First-principles data

Hg<sub>4</sub>ZnS<sub>5</sub> (mercury zinc sulfide) (I-4m2, no. 119), (100)-oriented surface, 8.1 Å thick film by r2SCAN (remark: doubtful: it includes the strain energy of another functional's geometry) -> surface energy 0.25 J/m2